Simulation summary

Formula	Symmetry	Method	Reflectance at a wavelength of 450 nm [%]	Reflectance at a wavelength of 550 nm [%]	Reflectance at a wavelength of 633 nm [%]	Reflectance at a wavelength of 650 nm [%]
Ni3S2	R32, no. 155	r²SCAN	54	59	63	65
Ba2AuAl4Si3	P-4m2, no. 115	r²SCAN	54	54	56	56